DFT results

DFT-HSE06 gives Fe3CoMn2 [C2/m] (+1.6% biaxial strain in the (001) plane, other dimensions held) an electronic DOS in a window of about ±0.2 eV centered on the Fermi energy of 0.386 states/eV per atom, a spin polarization P close to the Fermi level of -46.55 % and a largest single-site spin moment (m_max) of 3.600 μ_B.
DFT-HSE06 gives Pt2NiSn [P4/mmm] an electronic DOS in a window of about ±0.2 eV centered on the Fermi energy of 0.205 states/eV per atom, an average electron speed at the Fermi level of 4.016 10⁵ m/s, a G_H of 81.97 GPa, a VRH-averaged elastic modulus E of 217.8 GPa, a C11 of 298.9 GPa and a C12 of 163.6 GPa.
DFT-HSE06 gives Au [R-3m] an electronic DOS in a window of about ±0.2 eV centered on the Fermi energy of 0.248 states/eV per atom and an average electron speed at the Fermi level of 14.84 10⁵ m/s.
vdW-DF2 predicts that Y3Ni4Zn2 [C2/m] (on the lattice of Sc3Ni4Zn2) has an electronic DOS in a window of about ±0.2 eV centered on the Fermi energy of 0.469 states/eV per atom.
r²SCAN+D3(BJ) gives W2TiS2Se4 [P3m1] (-1.2% uniaxial strain along [11-20]) an electronic DOS in a window of about ±0.2 eV centered on the Fermi energy of 0.254 states/eV per atom, an energy relative to the unstrained structure of 1.693 meV atom⁻¹ and a uniaxial stress (tension positive) of -2.156 GPa.
DFT-r2SCAN predicts that NbPt5Zn2 [I4/mmm] has an electronic DOS in a window of about ±0.2 eV centered on the Fermi energy of 0.369 states/eV per atom.
DFT-r2SCAN predicts that Al3 Fe5 [Cmmm] ([001] axis strained by +1.5%, remaining dimensions unchanged) (remark: doubtful: it relaxed to a cell whose proportions differ from the given one's by over 8%) has an electronic DOS in a window of about ±0.2 eV centered on the Fermi energy of 0.630 states/eV per atom, a spin polarization P close to the Fermi level of -41.73 %, a largest single-site spin moment (m_max) of 2.784 μ_B, an energy relative to the unstrained structure of 1.944 meV atom⁻¹ and a uniaxial stress (tension positive) of 3.994 GPa.
BLYP predicts that Co1 Pt2 Zn1 [P4mm] has an electronic DOS in a window of about ±0.2 eV centered on the Fermi energy of 0.724 states/eV per atom, an average electron speed at the Fermi level of 3.970 10⁵ m/s, a spin polarization P close to the Fermi level of -45.40 % and a largest single-site spin moment (m_max) of 1.494 μ_B.
rev-vdW-DF2 gives 2H-VS2 (under +3.6% shear between [1-100] and [0001]) an electronic DOS in a window of about ±0.2 eV centered on the Fermi energy of 0.567 states/eV per atom, a spin polarization P close to the Fermi level of -34.89 %, a largest single-site spin moment (m_max) of 0.697 μ_B, an energy relative to the unstrained structure of 0.717 meV atom⁻¹ and a shearing stress of 0.349 GPa.
DFT-HSE06 predicts that Al1 Pt1 V6 [Pm-3] has an electronic DOS in a window of about ±0.2 eV centered on the Fermi energy of 0.502 states/eV per atom.
DFT-HSE06 predicts that Sc5Ag4Zn [P4/mmm] (-1.5% uniaxial strain along [110]) has an electronic DOS in a window of about ±0.2 eV centered on the Fermi energy of 0.579 states/eV per atom and a uniaxial stress (tension positive) of -1.333 GPa.
DFT-HSE06 gives Al2 Co2 Si1 [P-3m1] an electronic DOS in a window of about ±0.2 eV centered on the Fermi energy of 0.425 states/eV per atom, a G_H of 104.0 GPa, a VRH-averaged elastic modulus E of 261.7 GPa, a C11 of 316.2 GPa, a C12 of 144.2 GPa and a C13 of 95.97 GPa.
WC predicts that Co2 Re1 Si1 [Fm-3m] (lattice fixed to that of MnCo2Si) has an electronic DOS in a window of about ±0.2 eV centered on the Fermi energy of 1.627 states/eV per atom, an average electron speed at the Fermi level of 1.950 10⁵ m/s, a spin polarization P close to the Fermi level of -33.17 % and a largest single-site spin moment (m_max) of 0.505 μ_B.
DFT-r2SCAN gives YCo2P2 [P4/nmm] an electronic DOS in a window of about ±0.2 eV centered on the Fermi energy of 0.447 states/eV per atom, a spin polarization P close to the Fermi level of -0.06 % and a largest single-site spin moment (m_max) of 0.792 μ_B.
optB88-vdW gives Ba2NiAs2 [I4/mmm] an electronic DOS in a window of about ±0.2 eV centered on the Fermi energy of 0.819 states/eV per atom, a spin polarization P close to the Fermi level of -23.09 % and a largest single-site spin moment (m_max) of 0.632 μ_B.
r²SCAN+SOC predicts that Nb3 W5 [Im-3m] (-3.6% (001) biaxial strain, out-of-plane dimension fixed) has an electronic DOS in a window of about ±0.2 eV centered on the Fermi energy of 0.413 states/eV per atom.
rSCAN gives Ge1 Ir1 [Pnma] (at 3 GPa) an electronic DOS in a window of about ±0.2 eV centered on the Fermi energy of 0.501 states/eV per atom.
rev-vdW-DF2 gives Mo1 Ta1 Te4 [Amm2] an electronic DOS in a window of about ±0.2 eV centered on the Fermi energy of 0.604 states/eV per atom.
MS2 gives Hf1 N3 Ta1 V1 [P3m1] an electronic DOS in a window of about ±0.2 eV centered on the Fermi energy of 0.565 states/eV per atom.
DFT-PBEsol predicts that Ag8 Li1 [P-3m1] (uniaxial strain ∥ [0001]: -1.5%) has an electronic DOS in a window of about ±0.2 eV centered on the Fermi energy of 0.270 states/eV per atom, an energy relative to the unstrained structure of 1.556 meV atom⁻¹ and a uniaxial stress (tension positive) of -1.968 GPa.
DFT (LDA) gives HfTaGe [I4/mmm] an electronic DOS in a window of about ±0.2 eV centered on the Fermi energy of 0.475 states/eV per atom.
r²SCAN-L predicts that Ga1 Hf2 Mn3 [R-3m] (at 20 GPa) has an electronic DOS in a window of about ±0.2 eV centered on the Fermi energy of 0.822 states/eV per atom.
DFT-PBEsol predicts that Se1 Zn1 [P63/mmc] has an electronic DOS in a window of about ±0.2 eV centered on the Fermi energy of 0.157 states/eV per atom and an average electron speed at the Fermi level of 3.526 10⁵ m/s.
BLYP gives Cr7 Ga1 [I4/mmm] (remark: doubtful) an electronic DOS in a window of about ±0.2 eV centered on the Fermi energy of 0.541 states/eV per atom, a spin polarization P close to the Fermi level of -2.48 % and a largest single-site spin moment (m_max) of 1.239 μ_B.